HfHgS2 (space group R-3m); hybrid DFT (HSE06); calculated bandgap energy 0.57 eV
HgTcF₆ (space group C2/m); DFT (LDA) (remark: doubtful: it includes the strain energy of another functional's geometry); formation energy from the elements -1.98 eV/atom